Calculations on Ge–H bond rupture in aqueous medium with F⁻ as the etching species (SiGe represented by the cluster Ge(SiH₃)₃–H) (3 additional explicit water molecules, 1 M etchant, direct pathway without an adduct, not the lowest path found) with ωB97M-V/SMD//B3LYP-D4 (remark: this method missed its lab check; ωB97M-V's barriers for Ge and SiGe are far above those from measured etch rates) yield an effective activation Gibbs energy at 25 °C (maximum rise above the lowest preceding minimum, reactants included) of 191.0 kJ/mol.
Calculations on Al on Y's site next to a vacancy of Y in cubic Y2O3 in Ia-3 (charge -3, C1 symmetry, local vibrational mode: the 2nd highest of 2 found about its light atoms, mostly of atoms other than the defect's Al) with r²SCAN (remark: its lab check passed, but had no case like this) yield an ω_harm of 701 cm^-1 and a harmonic LVM frequency with one ¹⁶O located 1.82 Å from the defect Al replaced by ¹⁸O of 680 cm^-1.